B3LYP-D4/C-PCM predicts that TS2 for the aqueous H2O2 oxidation of the Al-As bond in the AlCl2(H2O)-AsH2 cluster model of AlAs (3 further explicit waters, etchant at 1 mol/L, multistep oxidation; at this point: Al-O forms) has a Al-As distance (bond to the leaving group) of 2.610 Å, a magnitude of the imaginary frequency of 62 cm-1, a Al-O distance (forming bond) of 2.863 Å and an angle between the forming bond and the bond to the leaving group of 73 degrees.